Relaxed structures from a DFT study of interstitial Ag at the Te core of the Frank partial of interstitial type in CdTe (F-43m)

They can include metastable forms and reference structures, such as a clean host or a free molecule. Learned potentials proposed many of the starting structures, and made any amorphous part.

Carriers that the clean core traps (312 Cd and 312 Te atoms, charge +1, net moment 1 μB), relaxed in r2SCAN:
624
Lattice="24.1519 -24.6526 0.0031 23.9229 24.6526 -0.1369 0 0 18.5481" pbc="T T T"
Cd 41.639 2.283 -0.091
Te 33.536 3.332 -0.067
Cd 28.021 4.235 -0.05
Cd 35.841 5.065 -0.058
Te 19.859 7.135 -0.053
Te 28.038 7.091 -0.081
Cd 22.584 8.007 -0.068
Cd 30.71 8.113 -0.107
Te 22.673 10.859 -0.088
Cd 25.366 11.789 -0.103
Cd 17.408 12.181 -0.067
Te 27.921 -15.612 -0.027
Cd 30.611 -14.757 -0.021
Te 14.684 -12.53 0.007
Te 30.627 -11.939 -0.025
Te 22.633 -11.828 -0.027
Cd 17.251 -11.259 -0.012
Cd 33.395 -11.339 -0.023
Cd 25.302 -10.848 -0.03
Te 33.357 -8.483 -0.025
Te 17.359 -8.414 -0.009
Cd 12.053 -8.166 0.02
Te 25.342 -8.008 -0.029
Cd 36.133 -7.95 -0.015
Cd 19.935 -7.165 -0.022
Cd 28.043 -7.105 -0.028
Te 12.223 -5.338 0.048
Cd 6.767 -5.108 0.009
Te 36.083 -5.061 0.022
Te 19.966 -4.304 -0.02
Te 28.108 -4.254 -0.025
Cd 30.844 -3.421 -0.019
Cd 22.64 -3.308 -0.025
Te 6.715 -2.288 -0.004
Te 22.618 -0.45 -0.029
Te 30.867 -0.534 0.008
Cd 17.052 0.31 -0.027
Cd 33.578 0.382 -0.034
Cd 25.338 0.46 -0.021
Te 17.009 3.326 0.026
Te 25.303 3.312 -0.044
Cd 19.737 4.251 -0.027
Te 11.848 8.56 0.03
Cd 14.687 8.775 -0.022
Te 14.628 11.647 -0.036
Cd 11.813 5.8 0.3
Cd 37.741 1.976 1.076
Cd 40.538 -1.398 2.012
Te 8.067 1.556 2.007
Te 43.146 -2.361 2.118
Cd 13.668 -1.032 2.093
Cd 45.487 2.393 2.135
Cd 24.134 23.224 2.147
Te 40.244 -5.815 2.194
Cd 43 -5.171 2.173
Te 16.005 -4.683 2.237
Cd 8.061 -1.242 2.223
Te 40.336 1.384 2.219
Cd 5.365 2.395 2.177
Te 12.851 4.114 2.241
Cd 32.12 4.293 2.247
Te 37.382 4.497 2.237
Cd 39.942 5.761 2.153
Te 32.097 7.19 2.211
Cd 26.658 8.016 2.237
Cd 34.552 8.688 2.158
Te 26.726 10.866 2.215
Te 34.686 11.53 2.182
Cd 21.371 11.856 2.233
Cd 29.391 11.892 2.199
Te 21.412 14.694 2.207
Te 29.456 14.745 2.186
Cd 24.103 15.595 2.196
Cd 16.085 16.017 2.224
Cd 32.043 15.957 2.183
Te 24.108 18.429 2.171
Cd 26.761 19.411 2.174
Te 24.194 -23.259 2.271
Te 21.38 -19.447 2.294
Te 29.195 -19.445 2.271
Cd 24.007 -18.421 2.288
Te 16.004 -16.078 2.311
Te 31.917 -15.745 2.285
Te 23.957 -15.597 2.29
Cd 18.602 -14.907 2.298
Cd 26.614 -14.629 2.286
Te 34.681 -12.345 2.32
Te 18.653 -12.075 2.302
Cd 13.288 -11.754 2.328
Te 26.633 -11.8 2.291
Cd 21.265 -10.928 2.292
Cd 29.333 -10.924 2.292
Te 37.425 -9.043 2.297
Te 21.312 -8.082 2.293
Te 29.369 -8.087 2.292
Cd 15.944 -7.541 2.278
Cd 32.119 -7.349 2.29
Cd 23.982 -7.081 2.292
Te 8.225 -5.865 2.303
Te 32.155 -4.475 2.3
Te 24.031 -4.231 2.288
Cd 18.56 -3.398 2.3
Cd 26.736 -3.314 2.295
Te 2.845 -2.405 2.312
Te 34.926 -0.845 2.337
Te 18.502 -0.512 2.299
Te 26.753 -0.459 2.295
Cd 29.474 0.443 2.323
Cd 21.204 0.47 2.285
Te 21.158 3.332 2.29
Te 29.43 3.305 2.27
Cd 23.895 4.224 2.278
Cd 15.64 4.59 2.268
Cd 7.689 6.099 2.275
Te 23.955 7.076 2.252
Te 15.831 7.51 2.284
Cd 18.586 8.214 2.266
Te 18.639 11.073 2.252
Cd 13.336 12.739 2.284
Te 13.427 -8.916 2.357
Cd 10.8 -4.602 2.362
Cd 34.934 -3.805 2.355
Cd 10.531 9.482 2.38
Te 10.873 -1.764 2.457
Cd 37.11 -0.03 4.025
Te 39.088 -2.07 4.34
Cd 44.408 -1.423 4.447
Cd 11.773 5.478 4.45
Cd 25.499 -22.24 4.545
Cd 38.909 -4.864 4.513
Te 3.995 1.44 4.478
Te 44.268 1.384 4.46
Cd 8.965 2.363 4.535
Te 41.374 5.072 4.481
Te 35.96 7.915 4.475
Cd 30.711 8.114 4.529
Cd 38.491 9.276 4.494
Te 22.679 10.859 4.549
Te 30.76 10.984 4.518
Cd 25.371 11.794 4.534
Cd 33.293 12.325 4.504
Te 25.429 14.638 4.512
Te 17.371 14.991 4.544
Cd 28.091 15.637 4.504
Cd 20.119 15.687 4.524
Te 20.134 18.51 4.493
Te 28.109 18.479 4.483
Cd 22.816 19.404 4.491
Te 22.876 22.236 4.464
Te 25.294 -19.416 4.598
Cd 20.069 -18.525 4.618
Cd 27.932 -18.439 4.59
Te 20 -15.715 4.619
Te 27.917 -15.619 4.598
Cd 30.602 -14.759 4.585
Cd 22.631 -14.654 4.611
Te 14.696 -12.54 4.634
Te 30.625 -11.939 4.608
Te 22.631 -11.823 4.614
Cd 33.385 -11.305 4.636
Cd 17.249 -11.236 4.61
Cd 25.301 -10.847 4.611
Te 9.504 -9.487 4.645
Te 33.356 -8.459 4.617
Te 17.341 -8.39 4.596
Te 25.343 -8.007 4.612
Cd 36.136 -7.945 4.62
Cd 19.932 -7.179 4.611
Cd 28.045 -7.104 4.613
Cd 6.799 -5.078 4.599
Te 19.974 -4.318 4.599
Te 28.107 -4.253 4.616
Cd 14.69 -3.937 4.629
Cd 30.845 -3.424 4.618
Cd 22.645 -3.308 4.603
Te 6.835 -2.247 4.565
Cd 4.154 -1.378 4.601
Te 22.627 -0.452 4.596
Te 30.866 -0.535 4.647
Cd 17.101 0.41 4.625
Cd 33.577 0.383 4.605
Cd 25.344 0.46 4.609
Cd 41.62 2.282 4.57
Te 25.308 3.312 4.596
Te 33.536 3.333 4.569
Te 16.962 3.366 4.587
Cd 28.025 4.237 4.588
Cd 19.719 4.251 4.599
Cd 35.838 5.07 4.577
Te 8.965 5.168 4.598
Te 19.858 7.134 4.587
Te 28.039 7.091 4.554
Cd 22.585 8.006 4.572
Te 11.832 8.322 4.633
Cd 14.64 8.74 4.588
Te 14.593 11.609 4.603
Cd 17.375 12.155 4.566
Cd 12.028 -8.121 4.675
Te 12.137 -5.286 4.749
Te 36.086 -5.056 4.659
Te 14.582 -1.078 4.682
Te 11.708 1.764 4.942
Cd 11.552 -1.097 5.083
Cd 37.72 1.988 5.68
Cd 40.527 -1.398 6.657
Te 40.237 -5.817 6.83
Cd 42.992 -5.172 6.813
Te 43.135 -2.362 6.764
Te 7.665 1.396 6.798
Cd 45.548 2.383 6.759
Cd 39.936 5.769 6.793
Te 32.096 7.188 6.848
Cd 34.553 8.679 6.798
Te 34.687 11.521 6.819
Cd 29.39 11.891 6.837
Te 21.414 14.69 6.84
Te 29.449 14.743 6.826
Cd 24.106 15.594 6.829
Cd 32.028 15.968 6.821
Te 24.125 18.429 6.803
Cd 26.781 19.414 6.799
Cd 24.162 23.24 6.762
Te 24.268 -23.241 6.887
Te 21.388 -19.458 6.929
Te 29.197 -19.398 6.921
Cd 24.01 -18.425 6.914
Te 31.901 -15.706 6.917
Te 23.965 -15.601 6.925
Cd 18.595 -14.893 6.931
Cd 26.626 -14.639 6.923
Te 34.686 -12.389 6.931
Te 18.641 -12.061 6.933
Te 26.634 -11.808 6.927
Cd 21.258 -10.926 6.933
Cd 29.334 -10.932 6.928
Te 37.42 -9.048 6.933
Te 21.306 -8.078 6.932
Te 29.372 -8.093 6.93
Cd 15.973 -7.606 6.944
Cd 32.118 -7.34 6.938
Cd 23.976 -7.077 6.928
Te 8.165 -5.855 6.949
Te 16.091 -4.755 6.929
Te 32.158 -4.468 6.939
Te 24.022 -4.227 6.928
Cd 18.606 -3.384 6.918
Cd 26.729 -3.312 6.932
Te 2.875 -2.397 6.903
Te 18.545 -0.506 6.92
Te 26.746 -0.458 6.935
Cd 21.233 0.476 6.914
Te 40.301 1.382 6.866
Cd 5.061 2.445 6.876
Te 21.151 3.337 6.918
Te 29.43 3.303 6.909
Cd 23.888 4.226 6.91
Cd 32.12 4.291 6.884
Te 37.379 4.498 6.871
Cd 7.706 6.155 6.906
Te 23.959 7.077 6.889
Te 15.806 7.496 6.92
Cd 26.662 8.017 6.873
Cd 18.58 8.211 6.903
Cd 10.533 9.418 6.923
Te 26.725 10.865 6.853
Te 18.632 11.068 6.885
Cd 21.367 11.851 6.865
Cd 13.332 12.738 6.925
Cd 16.08 16.015 6.86
Te 15.998 -16.071 6.953
Cd 13.292 -11.776 6.951
Te 13.44 -8.941 6.969
Cd 34.939 -3.798 6.992
Cd 8.076 -1.416 6.952
Te 34.936 -0.837 6.974
Cd 29.469 0.441 6.96
Cd 15.9 4.542 6.978
Cd 10.694 -4.526 7.082
Te 12.971 4.721 7.104
Te 10.75 -1.756 7.599
Te 12.005 2.138 7.651
Cd 37.113 -0.023 8.675
Te 14.537 -0.913 8.82
Cd 9.205 2.523 8.804
Te 39.081 -2.076 8.984
Cd 44.429 -1.424 9.077
Te 44.286 1.384 9.074
Te 41.379 5.071 9.113
Te 35.961 7.911 9.115
Cd 38.486 9.285 9.137
Cd 33.293 12.326 9.137
Cd 28.079 15.626 9.144
Te 20.146 18.52 9.125
Te 28.078 18.464 9.131
Cd 22.83 19.413 9.118
Te 22.903 22.244 9.082
Cd 25.443 -22.227 9.247
Te 25.281 -19.405 9.24
Cd 20.073 -18.521 9.247
Cd 27.919 -18.43 9.242
Te 19.998 -15.712 9.247
Te 27.921 -15.612 9.247
Cd 22.631 -14.659 9.243
Te 30.627 -11.939 9.249
Te 22.633 -11.828 9.247
Cd 25.302 -10.848 9.244
Te 33.357 -8.483 9.249
Te 25.342 -8.008 9.245
Cd 28.043 -7.105 9.246
Cd 38.906 -4.871 9.153
Te 28.108 -4.254 9.249
Cd 14.666 -3.758 9.157
Cd 22.64 -3.308 9.249
Te 22.618 -0.45 9.245
Cd 17.052 0.311 9.247
Cd 33.578 0.382 9.24
Te 3.922 1.427 9.227
Cd 41.639 2.282 9.183
Te 25.303 3.312 9.23
Te 33.536 3.332 9.207
Cd 28.021 4.235 9.224
Cd 19.738 4.251 9.247
Cd 35.841 5.064 9.216
Te 9.046 5.263 9.216
Te 19.859 7.135 9.221
Te 28.038 7.091 9.193
Cd 22.584 8.007 9.206
Cd 30.71 8.113 9.167
Te 22.673 10.859 9.186
Te 30.761 10.984 9.155
Te 14.628 11.647 9.237
Cd 25.366 11.789 9.171
Cd 17.409 12.181 9.207
Te 25.418 14.632 9.151
Te 17.386 15.013 9.179
Cd 20.135 15.7 9.159
Cd 30.611 -14.757 9.252
Te 14.684 -12.53 9.281
Cd 17.251 -11.259 9.263
Cd 33.395 -11.34 9.251
Te 9.507 -9.489 9.27
Te 17.359 -8.414 9.265
Cd 12.053 -8.166 9.293
Cd 36.133 -7.95 9.258
Cd 19.935 -7.165 9.252
Te 12.223 -5.34 9.321
Cd 6.767 -5.109 9.283
Te 36.082 -5.061 9.296
Te 19.966 -4.304 9.254
Cd 30.844 -3.421 9.255
Te 6.715 -2.289 9.27
Cd 4.057 -1.392 9.256
Te 30.867 -0.534 9.282
Cd 25.338 0.46 9.253
Te 17.009 3.326 9.3
Te 11.848 8.559 9.304
Cd 14.687 8.774 9.252
Cd 11.814 5.8 9.572
Cd 37.741 1.976 10.35
Cd 40.538 -1.398 11.286
Te 8.065 1.554 11.28
Cd 43 -5.171 11.447
Te 43.146 -2.361 11.392
Cd 13.671 -1.038 11.367
Cd 45.487 2.393 11.409
Cd 39.942 5.761 11.427
Cd 34.552 8.687 11.432
Te 24.109 18.429 11.445
Cd 26.761 19.411 11.448
Cd 24.135 23.224 11.421
Te 24.194 -23.259 11.545
Te 29.194 -19.445 11.544
Te 40.244 -5.815 11.468
Te 16.006 -4.684 11.511
Cd 8.062 -1.244 11.497
Te 40.336 1.384 11.493
Cd 5.364 2.395 11.451
Te 29.43 3.305 11.544
Te 12.853 4.117 11.517
Cd 32.12 4.293 11.521
Te 37.382 4.496 11.511
Cd 15.642 4.591 11.544
Cd 7.689 6.099 11.549
Te 23.955 7.076 11.526
Te 32.097 7.19 11.485
Cd 26.659 8.016 11.511
Cd 18.586 8.214 11.54
Te 26.726 10.866 11.489
Te 18.639 11.074 11.526
Te 34.686 11.53 11.457
Cd 21.371 11.856 11.507
Cd 29.391 11.892 11.473
Te 21.412 14.694 11.481
Te 29.456 14.745 11.46
Cd 24.103 15.595 11.47
Cd 16.085 16.017 11.498
Cd 32.043 15.956 11.458
Te 21.38 -19.447 11.568
Cd 24.007 -18.421 11.562
Te 16.004 -16.078 11.585
Te 31.917 -15.745 11.559
Te 23.957 -15.597 11.565
Cd 18.602 -14.907 11.572
Cd 26.614 -14.629 11.56
Te 34.681 -12.345 11.594
Te 18.653 -12.075 11.577
Cd 13.288 -11.754 11.602
Te 26.633 -11.8 11.565
Cd 21.265 -10.928 11.566
Cd 29.333 -10.924 11.566
Te 37.425 -9.044 11.571
Te 13.427 -8.917 11.631
Te 21.312 -8.082 11.567
Te 29.369 -8.087 11.566
Cd 15.944 -7.542 11.553
Cd 32.119 -7.348 11.564
Cd 23.981 -7.081 11.566
Te 8.225 -5.866 11.576
Cd 10.801 -4.604 11.636
Te 32.155 -4.474 11.574
Te 24.031 -4.231 11.562
Cd 34.935 -3.804 11.629
Cd 18.56 -3.398 11.574
Cd 26.736 -3.314 11.569
Te 2.845 -2.405 11.586
Te 34.926 -0.844 11.611
Te 18.502 -0.512 11.573
Te 26.753 -0.459 11.569
Cd 29.474 0.443 11.597
Cd 21.205 0.47 11.559
Te 21.158 3.332 11.564
Cd 23.895 4.224 11.552
Te 15.832 7.511 11.558
Cd 13.336 12.739 11.557
Te 10.874 -1.765 11.728
Cd 10.531 9.482 11.654
Cd 37.11 -0.03 13.3
Te 39.088 -2.07 13.614
Cd 44.408 -1.423 13.721
Te 44.268 1.384 13.734
Cd 11.772 5.48 13.724
Te 35.96 7.915 13.749
Te 22.876 22.235 13.738
Cd 25.499 -22.24 13.819
Cd 38.909 -4.864 13.787
Te 6.835 -2.247 13.84
Te 3.995 1.441 13.753
Cd 41.621 2.283 13.844
Cd 8.964 2.362 13.808
Te 33.536 3.333 13.843
Te 41.374 5.072 13.755
Te 28.039 7.091 13.829
Cd 22.585 8.006 13.846
Cd 30.711 8.114 13.803
Cd 38.49 9.276 13.768
Te 22.679 10.859 13.823
Te 30.76 10.985 13.792
Cd 25.371 11.794 13.808
Cd 17.375 12.155 13.84
Cd 33.293 12.326 13.778
Te 25.429 14.638 13.786
Te 17.37 14.991 13.818
Cd 28.091 15.638 13.778
Cd 20.118 15.687 13.798
Te 20.134 18.509 13.767
Te 28.11 18.479 13.757
Cd 22.817 19.404 13.765
Te 25.294 -19.416 13.872
Cd 20.069 -18.525 13.892
Cd 27.932 -18.439 13.864
Te 20 -15.715 13.893
Te 27.917 -15.619 13.872
Cd 30.602 -14.758 13.859
Cd 22.631 -14.654 13.885
Te 14.696 -12.539 13.908
Te 30.625 -11.938 13.881
Te 22.632 -11.823 13.888
Cd 33.385 -11.305 13.909
Cd 17.25 -11.237 13.884
Cd 25.301 -10.847 13.885
Te 9.504 -9.487 13.919
Te 33.356 -8.459 13.891
Te 17.341 -8.39 13.871
Cd 12.029 -8.12 13.949
Te 25.343 -8.007 13.886
Cd 36.136 -7.945 13.894
Cd 19.932 -7.179 13.885
Cd 28.045 -7.104 13.888
Cd 6.799 -5.078 13.873
Te 36.086 -5.055 13.933
Te 19.974 -4.317 13.873
Te 28.107 -4.253 13.89
Cd 14.691 -3.937 13.903
Cd 30.845 -3.424 13.892
Cd 22.645 -3.308 13.877
Cd 4.154 -1.378 13.875
Te 22.627 -0.452 13.87
Te 30.866 -0.535 13.921
Cd 17.101 0.41 13.899
Cd 33.576 0.383 13.879
Cd 25.344 0.46 13.883
Te 25.308 3.312 13.87
Te 16.963 3.366 13.862
Cd 28.025 4.237 13.862
Cd 19.719 4.251 13.873
Cd 35.838 5.07 13.851
Te 8.965 5.167 13.873
Te 19.858 7.134 13.861
Te 11.832 8.324 13.907
Cd 14.64 8.741 13.862
Te 14.593 11.609 13.877
Te 12.137 -5.285 14.024
Te 14.582 -1.078 13.956
Te 11.706 1.76 14.21
Cd 11.55 -1.1 14.354
Cd 37.72 1.988 14.956
Cd 40.527 -1.398 15.931
Te 43.135 -2.362 16.038
Cd 45.549 2.383 16.033
Cd 24.162 23.24 16.036
Te 40.237 -5.817 16.104
Cd 42.992 -5.172 16.087
Te 7.665 1.395 16.071
Te 40.302 1.382 16.139
Te 37.379 4.498 16.145
Cd 39.936 5.769 16.067
Te 32.096 7.188 16.122
Cd 26.662 8.017 16.147
Cd 34.553 8.68 16.072
Te 26.725 10.865 16.127
Te 34.687 11.521 16.093
Cd 21.367 11.851 16.139
Cd 29.39 11.891 16.111
Te 21.414 14.691 16.114
Te 29.449 14.743 16.1
Cd 24.106 15.594 16.103
Cd 16.08 16.015 16.134
Cd 32.027 15.969 16.095
Te 24.125 18.429 16.078
Cd 26.782 19.415 16.073
Te 24.268 -23.241 16.162
Te 21.389 -19.458 16.203
Te 29.198 -19.398 16.195
Cd 24.01 -18.425 16.188
Te 15.998 -16.07 16.227
Te 31.9 -15.704 16.191
Te 23.965 -15.601 16.199
Cd 18.595 -14.893 16.205
Cd 26.626 -14.639 16.197
Te 34.686 -12.387 16.205
Te 18.642 -12.061 16.207
Cd 13.292 -11.776 16.225
Te 26.635 -11.808 16.202
Cd 21.258 -10.926 16.207
Cd 29.334 -10.932 16.202
Te 37.42 -9.047 16.207
Te 13.44 -8.941 16.244
Te 21.306 -8.078 16.206
Te 29.372 -8.092 16.204
Cd 15.973 -7.605 16.218
Cd 32.118 -7.34 16.212
Cd 23.976 -7.077 16.202
Te 8.165 -5.854 16.224
Te 16.091 -4.754 16.204
Te 32.158 -4.468 16.213
Te 24.022 -4.228 16.202
Cd 18.606 -3.384 16.192
Cd 26.729 -3.313 16.207
Te 2.875 -2.397 16.177
Cd 8.078 -1.416 16.226
Te 34.936 -0.837 16.248
Te 18.545 -0.506 16.194
Te 26.746 -0.458 16.209
Cd 29.469 0.441 16.235
Cd 21.233 0.476 16.188
Cd 5.061 2.445 16.151
Te 21.151 3.337 16.192
Te 29.43 3.303 16.183
Cd 23.888 4.226 16.184
Cd 32.12 4.291 16.159
Cd 7.707 6.157 16.179
Te 23.959 7.077 16.163
Te 15.807 7.497 16.195
Cd 18.581 8.211 16.177
Cd 10.533 9.419 16.198
Te 18.632 11.068 16.159
Cd 13.332 12.739 16.199
Cd 34.939 -3.799 16.266
Cd 15.899 4.543 16.252
Cd 10.694 -4.525 16.357
Te 12.97 4.725 16.377
Te 10.752 -1.754 16.872
Te 12.004 2.142 16.917
Cd 37.112 -0.022 17.949
Te 14.535 -0.912 18.094
Cd 9.205 2.524 18.077
Te 39.08 -2.075 18.258
Te 44.286 1.384 18.348
Cd 38.906 -4.87 18.427
Cd 14.665 -3.756 18.432
Cd 44.429 -1.424 18.351
Te 41.379 5.072 18.386
Te 35.961 7.911 18.389
Cd 38.486 9.286 18.411
Te 30.761 10.984 18.429
Cd 33.292 12.326 18.411
Te 25.418 14.632 18.425
Cd 28.079 15.626 18.418
Cd 20.135 15.7 18.433
Te 20.146 18.52 18.4
Te 28.078 18.464 18.405
Cd 22.83 19.413 18.392
Te 22.903 22.244 18.356
Cd 25.443 -22.227 18.521
Te 25.281 -19.405 18.514
Cd 20.073 -18.521 18.521
Cd 27.92 -18.43 18.516
Te 19.998 -15.712 18.521
Cd 22.631 -14.659 18.517
Te 9.507 -9.488 18.544
Cd 4.058 -1.392 18.53
Te 3.922 1.427 18.502
Te 9.045 5.264 18.489
Te 17.386 15.013 18.454
